Calculated properties

[HSE06@PBE] CdS, thin film exposing the (110) face, roughly 15 Å in thickness, outermost S sites occupied by Se: computed minimum direct band gap = 2.007 eV
[LDA] Al5GaSe6, 2D sheet (remark: doubtful): conduction band minimum below the vacuum level = 3.98 eV
[PW91] Ag, Au(Ag), site fraction 1/27 (remark: doubtful: it includes the strain energy of another functional's geometry): ΔE_sub = -0.19 eV
[PBE] TaNiSi2 (Pmn21), (100) surface, t_film = 6.1 Å: mean nearest-neighbour distance = 2.391 Å, z_max − z_min of the slab's atomic positions = 4.348 Å, minimum distance between any two atoms = 2.241 Å
[optB86b-vdW] IrPtGeSi (Pmc21), (010) surface, t_film = 18.2 Å: computed electronic band gap = 0.00 eV
[PBE] MgSiP2 (Pna21), (010) surface, 12.1 Å film: valence band maximum below the vacuum level = 5.62 eV
[PBEsol+D3(BJ)] GaAlPSb (P3m1), (11-20) surface, t_film = 4.1 Å: valence band maximum below the vacuum level = 5.49 eV
[HSE06@PBE] orthorhombic ZnGeN2, (100) surface, t_film = 8.3 Å: computed minimum direct band gap = 2.271 eV; vs experiment: bulk ZnGeN2 (Pna21): band gap = 3.2 eV
[BLYP] Li (Im-3m), (110) surface, 7.3 Å film: γ_surf = 0.35 J m⁻²
[PBEsol] Ge5Sn (P2/m), V(Ge) (q = 0) (site 1 of 5), 24 atoms/cell: average DOS within approximately ±0.4 eV of the Fermi level = 0.242 states/eV per atom
[PBE+D3(BJ)] HfVSe2Te2 (Pm), 2D sheet, 1-layer-thick film: average DOS within approximately ±0.2 eV of the Fermi level = 0.490 states/eV per atom, near-EF spin polarization = 63.88 %, maximum local spin moment = 1.458 μB
[PBEsol] θ-Al2Cu (I4/mcm), (101) surface, t_film = 3.8 Å: mean nearest-neighbour distance = 2.466 Å, z_max − z_min of the slab's atomic positions = 2.316 Å, minimum distance between any two atoms = 2.446 Å